Calculated properties

formula  space group  system  theory  remark  result
Co3Ga2(110) surface  P4/mmm  film thickness 4.0 Å  HSE03  doubtful: the cells may be in different spin or electronic states, so their differences needn't come from the stated change  average DOS within approximately ±0.2 eV of the Fermi level 0.225 states/eV per atom; degree of spin polarisation around EF 12.33 %; largest atomic spin magnetic moment 2.045 μB
PtSe3TaTe  Cm  ultrathin sheet, N = 2 layers  rev-vdW-DF2  -  average DOS within approximately ±0.2 eV of the Fermi level 0.565 states/eV per atom